Computed values

## Nb2VS4 (space group Pnnm, #58)
DFT (r2SCAN) results
formation energy from the elements: -1.4 eV/atom

## h-YFeO3 (space group P6_3cm, #185)
r2SCAN, by a search for non-collinear orders results
total magnetization from a noncollinear calculation: 0.00 μB per formula unit

## Ca2MnNbO6 (space group P1, #1), (10-1) face
DFT (r2SCAN) results
surface energy γ: 1.2 J m⁻²

## W3Se5S5 (space group P1, #1)
hybrid DFT (HSE06) results
calculated band gap: 2.1 eV